{"compound": "BeHgZn₂Te₄", "space_group": "P4̄m2", "method": "SevenNet-l3i5 (machine-learned potential)", "lowest zone-center optical phonon frequency (negative if imaginary) [cm^-1]": 27.06}
{"compound": "Ba₃La", "space_group": "I4/mmm", "method": "PBEsol", "Debye temperature Θ_D from the average sound velocity [K]": 121.0}
{"compound": "BaMg₂Pb₃S₆", "space_group": "C2/m", "method": "r²SCAN", "density [g/cc]": 5.589, "average nearest-neighbor distance [angstrom]": 2.757, "unit cell dimension a [angstrom]": 7.196, "cell length b [angstrom]": 12.20, "lattice constant c [angstrom]": 7.164, "lattice angle β of the conventional cell [degrees]": 109.1}
{"compound": "AuPS₂", "space_group": "Cm", "system": "+1.6% [001] uniaxial strain", "method": "PET-OMAD-S+D3(BJ) (machine-learned potential)", "cell volume per atom [Å^3/atom]": 19.6}
{"compound": "Na₃BiS₄", "space_group": "I4̄3m", "method": "PBEsol", "electron effective mass m* [mₑ]": 0.55}
{"compound": "B₃As₂Sb", "space_group": "I4̄m2", "system": "shear strain of +6.75% between the [001] and [110] directions", "method": "r²SCAN", "strain-induced change in total energy [meV atom⁻¹]": 28.90, "shearing stress [GPa]": 9.069}
{"compound": "RhNiZn₂", "space_group": "P4/mmm", "method": "PBEsol", "direction-averaged resistivity scaling figure of merit (ρ_0λ) [10⁻¹⁶ Ω m²]": 13.20, "basal-plane ρλ [10⁻¹⁶ Ω m²]": 12.64, "c-axis resistivity–mean free path product [10⁻¹⁶ Ω m²]": 14.47, "Poisson's ratio (Voigt–Reuss–Hill average)": 0.316, "polycrystalline P-wave velocity [km/s]": 5.454, "transverse acoustic velocity v_T in polycrystalline form [km/s]": 2.827}
{"compound": "Ti₂PtPdGa₂", "space_group": "P6̄m2", "system": "P = 12 GPa", "method": "PBEsol", "unit cell dimension a [angstrom]": 4.305, "lattice constant c [angstrom]": 5.211, "density [g/cc]": 10.66, "average nearest-neighbor distance [angstrom]": 2.524}
{"compound": "AuCu₂Sn", "space_group": "I4̄m2", "method": "PET-OMat-S (machine-learned potential)", "C44 [GPa]": 16.50, "Poisson's ratio (Voigt–Reuss–Hill average)": 0.452, "polycrystalline P-wave velocity [km/s]": 3.212, "transverse acoustic velocity v_T in polycrystalline form [km/s]": 0.953, "Debye temperature Θ_D from the average sound velocity [K]": 127.7}
{"compound": "Eu2Mg4AgAu", "space_group": "Amm2", "method": "PET-OMat-S (machine-learned potential)", "formation energy per atom [eV atom⁻¹]": -0.38}
{"compound": "Ni2ZrTiO6", "space_group": "R3", "method": "DSH", "net magnetic moment μ [μB/atom]": 0.40}
{"compound": "CaZrIr₂", "space_group": "P4/mmm", "method": "RPA@PBEsol", "remark": "doubtful: it includes the strain energy of another functional's geometry", "formation energy per atom [eV atom⁻¹]": -0.63}
{"compound": "TiMo3", "space_group": "Cmcm", "method": "r²SCAN", "density [g/cc]": 8.947, "average nearest-neighbor distance [angstrom]": 2.710, "unit cell dimension a [angstrom]": 6.317, "cell length b [angstrom]": 8.839, "lattice constant c [angstrom]": 4.463, "mean radius of the first coordination shell around the molybdenum site [angstrom]": 2.891}
{"compound": "BaSr2Ga", "space_group": "P4mm", "method": "r²SCAN", "cell volume per atom [Å^3/atom]": 44.3}
{"compound": "MgBeZn2O4", "space_group": "P3m1", "method": "MS1", "harmonic average of the effective mass of holes over crystal directions [mₑ]": 1.099}
{"compound": "Cs₂KAg₃C₆", "space_group": "C2/m", "method": "PBEsol", "remark": "doubtful: it relaxed to a cell whose proportions differ from the given one's by over 8%", "bulk modulus [GPa]": 27}